Computed values

HSE06 gives a F dopant on a S site in 2H-tungsten(IV) sulfide a zero-phonon line (ZPL) for electron capture at q = +1 of 0.93 eV, a lattice reorganization energy λ (e⁻ capture, initial q = +1) of 0.50 eV, an average phonon energy ⟨ħω⟩ for electron trapping at a defect of charge +1 of 26 meV, a lower bound on the electron–phonon coupling strength (Huang–Rhys S) for electron capture at defect charge +1 of 19.6, a classical ΔEb for nonradiative electron capture at charge +1 of 0.09 eV and an emission peak energy for radiative electron capture in charge state +1 of 0.42 eV. r²SCAN with HSE06 band edges gives a Ga-site vacancy in GaAl₃O₆ (R3̄) (remark: further charges may be stable) a zero-phonon line (ZPL) for electron capture at q = -2 of 3.68 eV, a lattice reorganization energy λ (e⁻ capture, initial q = -2) of 1.44 eV, an average phonon energy ⟨ħω⟩ for electron trapping at a defect of charge -2 of 79 meV, a lower bound on the electron–phonon coupling strength (Huang–Rhys S) for electron capture at defect charge -2 of 18.3, a classical ΔEb for nonradiative electron capture at charge -2 of 0.87 eV and an emission peak energy for radiative electron capture in charge state -2 of 2.24 eV.